Compound	Symmetry	System	Theory	Remark	Result
T-phase (P4mm) PbTiO3 (001) layer between two grounded Pt (001) contacts	-	17 cation planes thick, ending in TiO2, fcc Pt strained to fit the film, abrupt single-domain model, with Hf in place of all the outermost cations at its top interface, polarized toward the top interface	PBEsol with a finer k-mesh on r²SCAN+rVV10 geometries	the same calculation in HSE06 missed its lab check; a band edge may be pinned at the Fermi level	Schottky barrier for electrons Φ_Bn (P away from the contact) 0.89 eV; E_C − E_F at the interface that the polarisation points towards 1.40 eV; hole Schottky barrier height with polarization pointing away from the interface 0.84 eV; hole barrier height for polarization directed toward the interface 0.33 eV
layered hexagonal (held flat) GaN with Li on 12.5% of the cation sites and Nb on 12.5% of the cation sites	-	stress-free, one quasi-random Ga36Li6Nb6N48 cell	r²SCAN+rVV10	not checked against measurements	unit-cell edge length a 3.347 Å; c-axis lattice constant 4.656 Å
Si	-	B(Si)-C(i), charge 0, spin 1/2, about C2v symmetry, nucleus: Si with 4 Si at 2.34 to 2.36 Å, 3.37 Å from the atom with the most spin, mean of 4 alike	DD-PBE0 on HSE06 geometries	the isotropic part lacks core polarization	²⁹Si Fermi contact term -29.0 MHz; ²⁹Si anisotropic HFCC A_aniso (A∥ = A_iso + 2A_aniso) -2.94 MHz
gaseous SnF3(OH)	-	name: trifluoro(hydroxo)tin	ωB97M-V//ωB97X-D3(BJ)	-	cation relaxation energy (E_relaxed − E_neutral geometry) -1.03 eV; ΔE_relax (anion, neutral geometry → anion geometry) -1.03 eV
gaseous HfCp(NH2)	-	name: amido(cyclopentadienyl)hafnium	ωB97M-V//ωB97X-D3(BJ)	not checked against measurements; spin-contaminated	ionization energy without geometry relaxation 6.29 eV; adiabatic ionization energy 6.01 eV; electron affinity at the fixed neutral geometry 0.16 eV; adiabatic electron affinity (EA_a) 0.21 eV; vertical detachment energy (VDE) of the anion 0.23 eV
interstitial H in amorphous In-Ga-Zn oxide (In:Ga:Zn = 2:2:1)	-	168-atom sample no. 7, Fermi level at the conduction band minimum, against ½H2	DD-PBE0	a learned potential made the glass; not checked against measurements; includes a lasting rearrangement of the glass	formation energy of a hydroxyl with two nearby trapped electrons at the most stable site in charge state -1 -0.38 eV
Si_2O≡Si• center near the interface in model 2 of HfO2/SiO2 on Si(001)	-	0.5 Å into the Si from interface 4, the lower (001) face of Si against SiO2, total charge 0, reaction: Si• + H2 → Si-H + H	r²SCAN + harmonic transition-state theory	one path at one site in one model; the released atom ends up bonded, not free; only H's modes are counted; no tunnelling; the same calculation in HSE06 missed its lab check	KIE (k_H/k_D) of the forward reaction at 125 °C 4.2; KIE (k_H/k_D) of the forward reaction at 400 °C 2.8; kinetic isotope effect on the reverse rate constant, k_H/k_D, at 125 °C 4.3; kinetic isotope effect on the reverse rate constant, k_H/k_D, at 400 °C 2.4
the aqueous cleavage of the Si-Si bond of Si(OH)2-Si on an edge of a ten-atom cage cut from silicon and capped with H, as on a (100) face (a cluster model of silicon) by OH⁻	-	3 further explicit waters, etchant at 1 mol/L, associative path	ωB97M-V/C-PCM//B3LYP-D4	this method missed its lab check	ΔG‡ at 25 °C (maximum rise in G from the reactants or any prior minimum) 53.9 kJ mol⁻¹; log₁₀(k_TST/s⁻¹) per bond (25 °C, [etchant] = 1 M) 3.4
WSi2	I4/mmm, no. 139	freestanding [100]-oriented nanowire, 0.46 nm in diameter,, W2Si2 per period, 4 atoms in total	RPBE on rescaled r²SCAN geometries	the relaxation wasn't fully converged; functionals differ widely on its moments	electronic density of states at the Fermi energy, N(E_F) 0.727 states/(eV atom)
amorphous Si3N4 with areal densities of 4.3 × 10¹⁴ NH2/cm² and 4.3 × 10¹⁴ NH/cm²	-	Cl atom (bonded to Si) of intact adsorbed SiH2Cl2, adsorbed at a surface density of 0.86 × 10¹⁴ per cm²	PBEsol ΔSCF on r²SCAN+rVV10 geometries	its lab check passed, but had no case like this; one small patch, and a learned potential made the glass; the surface is metastable, as it has a lower form	binding energy E_b of the chlorine 2p3/2 level with respect to the vacuum level of the surface without adsorbates (calibrated to one measured line) 203.73 eV
dissociative electron attachment to gas-phase VOF yielding VO⁻ + F	-	-	CCSD(T)//ωB97X-D3(BJ)	not checked against measurements; some of this molecule's thresholds have a large triples correction; spin-contaminated	thermodynamic threshold (T = 0 K) 4.54 eV
O_i in a-Ga2O3	-	at a site where it rests at charge 0 as a peroxide ion, with O bonded to Ga at 2.14 Å, Ga at 2.16 Å, and O bonded to Ga at 1.84 Å	HSE06 (relaxed in HSE06)	a learned potential made the glass; not checked against measurements, and a related check on crystals missed; the RPA puts such levels lower in energy; one site in one model	E_c − ε(0/−2) 1.72 eV
Sm_Hf at the 180° domain wall on (010) in polar orthorhombic Hf0.5Zr0.5O2 (space group Pca2_1)	-	Pbca-like wall with tetragonal mode reversed and polar layers in registry, layered cation order along c, q = -1, defect at (0, 0, 0) in the nonpolar parent cell, one defect per 53 Å² of wall, wall motion with O passing through the cation plane	r²SCAN on r²SCAN+rVV10 geometries	not checked against measurements; uncorrected for its images' field, which can attract the wall	domain-wall step barrier through the defect, easier direction 0.848 eV; energy barrier for the DW to step through the point defect, hard direction of motion 0.904 eV; highest overall energy barrier for domain-wall motion past the defect in the easier direction 0.849 eV; overall migration barrier of the domain wall past the defect in the harder direction 0.909 eV
the gas-phase insertion AlCl3 + SiH2 → Al(SiH2Cl)Cl2	-	-	collision theory for hard spheres 5 Å across	not checked against measurements; no saddle was found, and the real rate may be far lower; may be far slower at low pressure	common logarithm of an upper bound on the second-order rate coefficient in cm³ molecule⁻¹ s⁻¹ at 100 °C in the infinite-pressure limit -9.4; common logarithm of an upper bound on the second-order rate coefficient in cm³ molecule⁻¹ s⁻¹ at 200 °C in the infinite-pressure limit -9.3; common logarithm of an upper bound on the second-order rate coefficient in cm³ molecule⁻¹ s⁻¹ at 300 °C in the infinite-pressure limit -9.3; common logarithm of an upper bound on the second-order rate coefficient in cm³ molecule⁻¹ s⁻¹ at 400 °C in the infinite-pressure limit -9.2
gaseous Mo(CO)(NO)⁺	-	cation of: carbonyl(nitrosyl)molybdenum	ωB97M-V//ωB97X-D3(BJ)	spin-contaminated	spin multiplicity of the ground state 3
a-InGaZnO4	-	Ga atom (bonded to 4 O; 3.37 Å from the defect) at an O vacancy holding two H (charge 0; as two H on metals; the missing O was bonded to 2 Ga and 1 Zn; nearest metals Ga at 1.7 Å, Ga at 1.9 Å, Zn at 2.0 Å, Zn at 3.8 Å and In at 3.9 Å)	HSE06 on r²SCAN geometries	such values missed their lab check; a learned potential made the glass	gallium-71 quadrupolar coupling C_Q -8.8 MHz
Zn in place of one Ta atom 0.8 Å below the Si-terminated TaSi2(10-12) surface	-	Zn relaxes off the site	BEEF-vdW on rescaled rev-vdW-DF2 geometries	the same calculation in rev-vdW-DF2 missed its lab check on pure metals	ΔE_sub (Zn from Zn(s), Ta to Ta(s)) 1.57 eV; segregation energy ΔE_seg referenced to a like site 4.2 Å beneath the surface (negative values favour this site) -2.18 eV
the reaction Cu(acac)2* → Cu(acac)* + acac* on Al-terminated θ-CuAl2(001) precovered with 15.9 Al per nm²	-	1.83 nm² cell, acac: acetylacetonate	rev-vdW-DF2	this method missed its lab check on clean surfaces' barriers; a bond is so stretched that an adsorbate may be little more than its pieces; an adsorbed state may be short-lived; it may split as it lands; the saddle is mainly another motion than the bond's breaking	barrier height from the adsorbed reactant to the transition state 0.01 eV
In-Ga-Zn oxide (amorphous, 3:1:2 metal atomic ratio)	-	O atom (bonded to 2 In and 1 Ga; to 3 In and 1 Ga without the defect; 3.64 Å from the defect) at interstitial H (charge -1; as a hydroxyl; nearest metals Zn at 2.2 Å, In at 2.4 Å, In at 2.6 Å, In at 2.7 Å and Ga at 3.0 Å)	HSE06 on r²SCAN geometries	such values missed their lab check; a learned potential made the glass; metals trap two of the electrons, and in HSE06 such forms are almost never as stable as charge +1	¹⁷O QCC (C_Q) 5.10 MHz
gaseous NbO2⁺	-	singlet, cation of: niobium dioxide	ωB97X-D3(BJ)	-	harmonic wavenumber of normal mode 1 of 3 in order of increasing frequency 404 1/cm; harmonic wavenumber of normal mode 2 of 3 in order of increasing frequency 1068 1/cm; harmonic wavenumber of normal mode 3 of 3 in order of increasing frequency 1132 1/cm
a C dangling bond (backed by three Si) with added H near the interface of SiO2 on the polar faces of 4H-SiC (model 2)	-	1.0 Å into the 4H-SiC from interface 2, the C face, (000-1), of 4H-SiC against SiO2	DFT-HSE06	one site in one model; a lower structure may be missing; this method missed its lab check	binding energy (positive if bound) relative to interstitial H 7.2 Å into the 4H-SiC (Fermi level at the VBM of 4H-SiC) 2.64 eV; binding energy (positive if bound) relative to interstitial H 7.2 Å into the 4H-SiC (Fermi level at mid-gap of 4H-SiC) 4.21 eV; binding energy (positive if bound) relative to interstitial H 7.2 Å into the 4H-SiC (Fermi level at the CBM of 4H-SiC) 1.71 eV
CN-covered Si-terminated Mo3Si(110)	-	A = 1.35 nm²	r²SCAN+rVV10//rev-vdW-DF2	not checked against measurements; lies above a mixture of thinner and denser layers in rev-vdW-DF2	integral formation energy per adsorbate at 3.0 nm⁻² coverage, vs. CH4(g), NH3(g) and H2(g) 2.82 eV
gas-phase abstraction from MoBr4 by SiH3 to form MoBr3 and SiH3Br	-	-	transition-state theory with Eckart tunneling on r²SCAN-D4//ωB97X-D3(BJ)	not checked against measurements; in ωB97M-V at 300 °C it's limited by collisions, so only an upper bound; overstated, as the saddle lies below the reactants	log10 of the high-pressure-limit rate constant (cm³ molecule⁻¹ s⁻¹) at 100 °C -9.7; log10 of the high-pressure-limit rate constant (cm³ molecule⁻¹ s⁻¹) at 200 °C -10.3; log10 of the high-pressure-limit rate constant (cm³ molecule⁻¹ s⁻¹) at 300 °C -10.8; log10 of the high-pressure-limit rate constant (cm³ molecule⁻¹ s⁻¹) at 400 °C -11.2
layer of C adatoms on tetragonal MoSi2(110) with Mo/Si termination	-	A = 1.25 nm²	rev-vdW-DF2	not checked against measurements; the surface itself rearranges; may be far too high, as forms that rebuild the surface were set aside	average formation energy per adsorbate at a coverage of 8.8 nm⁻², relative to gas-phase CH4 and H2 2.26 eV
an O vacancy with 2 N in place of 2 O beside it near the interface of amorphous HfO2 on amorphous In2O3	-	2.0 Å into the amorphous HfO2 from interface 1	DFT-r2SCAN	one site in one model; includes a wider rearrangement of the stack; the same calculation in HSE06 missed its lab check	thermodynamic transition level ε(+3/+2) relative to the valence band maximum of amorphous In2O3 1.08 eV
AlCl/Cu(111)	-	A = 0.9 nm²	rev-vdW-DF2	lies above a mixture of thinner and denser layers in rev-vdW-DF2	φ (coverage 3.3 nm⁻²) 4.44 eV; average Bader charge per adsorbate at a coverage of 3.3 nm⁻² 0.71 e; φ (coverage 4.4 nm⁻²) 4.75 eV; average Bader charge per adsorbate at a coverage of 4.4 nm⁻² 0.74 e; φ (coverage 7.8 nm⁻²) 4.87 eV; average Bader charge per adsorbate at a coverage of 7.8 nm⁻² 0.58 e
ZnO	P63mc, no. 186	IDB*-type inversion domain boundary on the (10-10) plane, stretched by 3% perpendicular to the plane, with the work term for that constant stress included, periodic images 32 Å apart	HSE06 on r²SCAN geometries	not checked against measurements	calculated E_g without the fault 2.454 eV
CCHCHCC(ads) → CHCHCC(ads) + C(ads) on mixed-terminated (Al/Co) CoAl(110)	-	-	harmonic transition-state theory on optB88-vdW//rev-vdW-DF2	the same calculation in rev-vdW-DF2 missed its lab check on barriers	log10(k_f/s⁻¹) at 200 °C -5.4; log10(k_f/s⁻¹) at 300 °C -2.4; log10(k_f/s⁻¹) at 400 °C -0.2; log10 of the reverse rate constant in s⁻¹ at 300 °C, per site at unit coverages 4.1
alpha-Al2O3	R-3c	Y on Al's site, neutral, 1e20 defects/cm³, 300 K, relaxation-time approximation	r²SCAN + T-matrix and Boltzmann transport	this method missed its lab check	frequency below which phonons carry 50% of the heat 4.7 THz; mean free path below which phonons carry 50% of the heat 40 nm
gas-phase ion-pair formation e⁻ + Co(MeCp)(CO) → Co(MeCp)⁻ + CO⁺ + e⁻	-	-	B2GP-PLYP-D3(BJ)//ωB97X-D3(BJ)	not checked against measurements; spin-contaminated	thermodynamic threshold (T = 0 K) 15.41 eV
dissociative electron attachment to gas-phase SiOI yielding SiI⁻ + O	-	-	B2GP-PLYP-D3(BJ)//ωB97X-D3(BJ)	not checked against measurements	thermodynamic threshold (T = 0 K) 4.21 eV
Ir(111) with one fcc-bound O atom per four top-layer Ir atoms (2×2 periodicity)	-	Cl atom (bonded to Ir of the surface) of adsorbed atomic Cl, adsorbed at a surface density of 0.98 × 10¹⁴ per cm²	r²SCAN ΔSCF on r²SCAN+rVV10 geometries	-	Cl 2p3/2 core-level binding energy (CLBE, Fermi-level reference, aligned to one measured peak) 196.82 eV